Simulation summary

ωB97X-D3(BJ) predicts that gaseous Mg(OH) (name: hydroxomagnesium) has an E_ZPE of 0.309 eV.